DFT results

DFT (PBEsol) run on CaF₄Ge (Amm2) finished: shear modulus (Hill average) = 28.44 GPa, Young's modulus (Hill average) = 74.21 GPa, Poisson's ratio (Hill average) = 0.305, longitudinal speed of sound in a polycrystal = 5.174 km/s, transverse speed of sound in a polycrystal = 2.743 km/s
PET-OMAD-S (machine-learned potential) run on C₄Si₃Ti (Amm2) finished: shear modulus (Hill average) = 106.0 GPa, Young's modulus (Hill average) = 269.0 GPa, Poisson's ratio (Hill average) = 0.269, longitudinal speed of sound in a polycrystal = 9.945 km/s, transverse speed of sound in a polycrystal = 5.591 km/s, elastic Debye temperature = 832.0 K
PET-OMAD-S (machine-learned potential) run on AlN₃Sc₂ (C2/m) finished: shear modulus (Hill average) = 159.4 GPa, Young's modulus (Hill average) = 382.0 GPa, Poisson's ratio (Hill average) = 0.198, longitudinal speed of sound in a polycrystal = 9.939 km/s, transverse speed of sound in a polycrystal = 6.099 km/s, elastic Debye temperature = 922.3 K
DFT (PBEsol) run on Mg2Cd3Te5 (I-4m2) finished: shear modulus (Hill average) = 12.98 GPa, Young's modulus (Hill average) = 35.09 GPa, elastic constant C11 = 61.06 GPa, elastic constant C12 = 23.97 GPa, elastic constant C13 = 33.89 GPa
SevenNet-l3i5 (machine-learned potential) run on C₂Co₄CuFeSc₂ (I4/mmm) finished: shear modulus (Hill average) = 64.60 GPa, Young's modulus (Hill average) = 170.5 GPa, highest zone-centre vibration of the computed cell = 626.4 cm⁻¹, Poisson's ratio (Hill average) = 0.320, longitudinal speed of sound in a polycrystal = 5.952 km/s, transverse speed of sound in a polycrystal = 3.066 km/s
DFT (PBEsol) run on AuRbS₂ (P4/mbm) finished: shear modulus (Hill average) = 13.27 GPa, Young's modulus (Hill average) = 34.11 GPa, elastic constant C11 = 35.20 GPa, elastic constant C12 = 14.40 GPa, elastic constant C13 = 13.09 GPa
HSEsol run on NaLiCuPS4 (I-4) finished: shear modulus (Hill average) = 16.37 GPa, Young's modulus (Hill average) = 43.62 GPa, elastic constant C11 = 76.64 GPa, elastic constant C12 = 35.43 GPa, elastic constant C13 = 38.23 GPa, elastic constant C33 = 40.54 GPa
PBEsol+D3 run on Cd2MgS2Te (P3m1) finished: shear modulus (Hill average) = 13.66 GPa, Young's modulus (Hill average) = 37.79 GPa, elastic constant C11 = 79.33 GPa, elastic constant C12 = 43.94 GPa, elastic constant C13 = 39.08 GPa
MACE-MPA-0 (machine-learned potential) run on Ca6HfSe5S3 (Fmm2) finished: shear modulus (Hill average) = 30.00 GPa, Young's modulus (Hill average) = 73.88 GPa, highest zone-centre vibration of the computed cell = 260.4 cm⁻¹, energy of mixing from Ca6HfS8 and Ca6HfSe8 in the Fm-3m structure = 3.886 meV/atom, Poisson's ratio (Hill average) = 0.231, longitudinal speed of sound in a polycrystal = 4.764 km/s
SevenNet-0 (machine-learned potential) run on BiO₇Y₃ (Cmcm) finished: shear modulus (Hill average) = 65.05 GPa, Young's modulus (Hill average) = 169.3 GPa, Poisson's ratio (Hill average) = 0.302, longitudinal speed of sound in a polycrystal = 6.083 km/s, transverse speed of sound in a polycrystal = 3.242 km/s, elastic Debye temperature = 443.9 K
PET-OMat-S+D3(BJ) (machine-learned potential) run on CuAu-ordered copper indium disulfide finished: shear modulus (Hill average) = 24.09 GPa, Young's modulus (Hill average) = 65.13 GPa, energy relative to the I-42d structure = -0.12 meV/atom, Poisson's ratio (Hill average) = 0.352, longitudinal speed of sound in a polycrystal = 4.677 km/s, transverse speed of sound in a polycrystal = 2.237 km/s
PET-OMat-S (machine-learned potential) run on IMgS₂Sb (C2/m) finished: shear modulus (Hill average) = 18.84 GPa, Young's modulus (Hill average) = 45.88 GPa, highest zone-centre vibration of the computed cell = 324.9 cm⁻¹, Poisson's ratio (Hill average) = 0.217, longitudinal speed of sound in a polycrystal = 3.485 km/s, transverse speed of sound in a polycrystal = 2.094 km/s
r2SCAN meta-GGA run on CaMgTe₂ (P4/mmm) finished: shear modulus (Hill average) = 28.44 GPa, Young's modulus (Hill average) = 70.16 GPa, highest zone-centre vibration of the computed cell = 205.7 cm⁻¹, energy of mixing from CaTe and MgTe in the Fm-3m structure = 55.04 meV/atom, Poisson's ratio (Hill average) = 0.233, longitudinal speed of sound in a polycrystal = 4.279 km/s
DFT (PBEsol) run on Al₃As₂InSb₂ (P3m1) finished: shear modulus (Hill average) = 26.72 GPa, Young's modulus (Hill average) = 69.19 GPa, elastic constant C11 = 92.88 GPa, elastic constant C12 = 41.58 GPa, elastic constant C13 = 30.60 GPa, elastic constant C33 = 114.5 GPa
PET-OMAD-S (machine-learned potential) run on SrZnCuGe2 (I-4m2) finished: shear modulus (Hill average) = 34.74 GPa, Young's modulus (Hill average) = 89.19 GPa, elastic constant C11 = 127.3 GPa, elastic constant C12 = 27.68 GPa, elastic constant C13 = 47.08 GPa, elastic constant C33 = 120.4 GPa
PET-MAD-S 1.6 (machine-learned potential) run on Ge₇Pb₃Si₄ (R3m) finished: shear modulus (Hill average) = 29.62 GPa, Young's modulus (Hill average) = 75.88 GPa, elastic constant C11 = 98.44 GPa, elastic constant C12 = 35.59 GPa, elastic constant C13 = 34.93 GPa, elastic constant C33 = 112.8 GPa
PET-OMAD-S (machine-learned potential) run on CuHg (P6̄m2) finished: shear modulus (Hill average) = 18.08 GPa, Young's modulus (Hill average) = 51.20 GPa, elastic constant C11 = 105.6 GPa, elastic constant C12 = 89.94 GPa, elastic constant C13 = 101.8 GPa, elastic constant C33 = 157.3 GPa
DFT (PBEsol) run on GeIn₄P₂S (I4̄2m) finished: shear modulus (Hill average) = 26.38 GPa, Young's modulus (Hill average) = 68.70 GPa, elastic constant C11 = 79.08 GPa, elastic constant C12 = 47.79 GPa, elastic constant C13 = 46.14 GPa
DFT (PBEsol) run on AsIrTe (Pmn2₁) finished: shear modulus (Hill average) = 82.01 GPa, Young's modulus (Hill average) = 207.6 GPa, Poisson's ratio (Hill average) = 0.266, longitudinal speed of sound in a polycrystal = 4.887 km/s, transverse speed of sound in a polycrystal = 2.761 km/s, elastic Debye temperature = 335.1 K
PET-OMat-S (machine-learned potential) run on AlIn3S4 (Pm-3m) finished: shear modulus (Hill average) = 20.21 GPa, Young's modulus (Hill average) = 54.27 GPa, elastic constant C11 = 84.59 GPa, elastic constant C12 = 43.91 GPa, elastic constant C44 = 20.12 GPa, Poisson's ratio (Hill average) = 0.343
PET-MAD-S 1.6 (machine-learned potential) run on CaLiP (P4/nmm) finished: shear modulus (Hill average) = 36.85 GPa, Young's modulus (Hill average) = 88.60 GPa, elastic constant C11 = 108.8 GPa, elastic constant C12 = 19.01 GPa, elastic constant C13 = 33.82 GPa, elastic constant C33 = 63.12 GPa
GFN1-xTB (tight binding) run on In3BN4 (P-43m) finished: shear modulus (Hill average) = 42.85 GPa, Young's modulus (Hill average) = 113.5 GPa, elastic constant C11 = 155.5 GPa, elastic constant C12 = 84.05 GPa, elastic constant C44 = 48.41 GPa, Poisson's ratio (Hill average) = 0.325
MACE-MPA-0+D3(BJ) (machine-learned potential) run on AlSiO3 (P-31m) finished: shear modulus (Hill average) = 69.35 GPa, Young's modulus (Hill average) = 178.7 GPa, elastic constant C11 = 342.4 GPa, elastic constant C12 = 109.8 GPa, elastic constant C13 = 51.52 GPa, elastic constant C33 = 211.4 GPa
DFT (PBEsol) run on Cd₃Hg₃S₃Se₂Te (Cm) finished: shear modulus (Hill average) = 14.80 GPa, Young's modulus (Hill average) = 40.59 GPa, highest zone-centre vibration of the computed cell = 267.8 cm⁻¹, energy of mixing from Cd3Hg3Se2Te4 and Cd3Hg3Se2S4 in the Cm structure = 15.81 meV/atom, Poisson's ratio (Hill average) = 0.371, longitudinal speed of sound in a polycrystal = 3.304 km/s